Computed values

fcc Rh asymmetric Σ75 grain boundary (3 -4 0)/(2 -11 10) (52.2°) with interstitial C, MLIP stability rank 45/141 (rank 1 most stable), solute coverage 0.92 atoms/nm²
functional: DFT-PBEsol
remark: not checked against measurements
segregation energy from its most stable site in bulk Rh (negative if bound): -0.21 eV